DFT results

| formula | system | functional | remark | result |
|---|---|---|---|---|
| Hf$_{0.5}$Zr$_{0.5}$O$_{2}$ (polar orthorhombic, No. 29) doped with Y and W on 6.25% and 3.12% of the cation sites respectively | fully relaxed (zero stress), one Zr$_{15}$Hf$_{14}$Y$_{2}$WO$_{64}$ SQS realization, single ferroelectric domain, Voigt axes 1 ∥ long lattice vector and 3 ∥ P counted from fluorite | LDA | not checked against measurements | piezoelectric strain coefficient d$_{33}$ -3.1 pm/V; piezoelectric strain coefficient d$_{31}$ -1.4 pm/V; piezoelectric strain coefficient d$_{32}$ -2.3 pm/V; piezoelectric strain coefficient d$_{15}$ -1.8 pm/V; piezoelectric strain coefficient d$_{24}$ 8.5 pm/V; d33,f (clamped film, along c) -4.41 pm/V |
| reaction MoHCp2* → MoCp2* + H* on Si-terminated Mo5Si3(110) | - | harmonic transition-state theory on rev-vdW-DF2 | this method missed its lab check on barriers | log10(k$_{f}$/s⁻¹) at 200 °C 7.6; log10(k$_{f}$/s⁻¹) at 300 °C 8.6; log10(k$_{f}$/s⁻¹) at 400 °C 9.3; log10 of the reverse rate constant in s⁻¹ at 300 °C, per site at unit coverages 3.5 |
| amorphous ternary oxide containing indium and gallium in a mole ratio of 2 to 1 | Ga atom (bonded to 4 O at 1.82 to 1.92 Å), sample 4, generated by quenching, no defect introduced | LAK on r2SCAN geometries | such values missed their lab check; a learned potential made the glass | NQCC C_Q for Ga-71 -17.9 MHz |
| gaseous Ni(C14H14) (C14H14 has SMILES C(=CCc1cc[cH-]c1)Cc1cc[cH-]c1) | from the P21/c structure with 8 formula units per primitive unit cell | rev-vdW-DF2 | - | dipole moment magnitude 0.33 D; mean r(Ni–C) 2.167 Å |